Q: What does HISS give for As on Si's site next to a vacancy of O in alpha-quartz SiO2 (space group P3221) (net spin 0 μB at charge +1 and 1 μB at charge 0, in a metastable form at charge 0) (remark: from an extrapolated curve; such values missed their lab check)?
A: The relaxation energy (charge 0, from the geometry of charge +1) is 4.07 eV.